According to PBEsol, Mn at the Nb position (Mn(Nb)) (12-fold site) in Be₂Nb₃ (space group P4/mbm) (1 out of 18) has a density of states within about 0.4 eV of the Fermi level of 0.836 states/eV per atom.